Computed values

## ligand-exchange intermediate for NiCl2(g) + SiH2Cl2(g) → NiHCl(g) + SiHCl3(g), triplet, both the breaking and the forming bonds present
PBE0-D3(BJ)//ωB97X-D3(BJ) (ωB97X-V for some structures) results
remark: not checked against measurements
H(298 K) − ΣH(free reactants, 298 K): 14.0 kJ mol⁻¹